Compound; Space group; System; Method; Remark; Highest zone-center phonon frequency [cm⁻¹]
ZrNbMoP₃; #146; on the lattice of TaNbMoP3; DFT (PBEsol); without LO-TO splitting; 429
LiCuS; #194; -; DFT (PBEsol); without LO-TO splitting; 366